Computed values

barium nitride hydride in R-3m, rhombohedral; r2SCAN+rVV10; density ρ 5.23 g/cc; ΔE vs. competing phases 10 meV per atom; cohesive energy per atom 3.62 eV per atom
Si8B2As4O25 in R3, rhombohedral; r2SCAN+rVV10; enthalpy of formation -2.5 eV per atom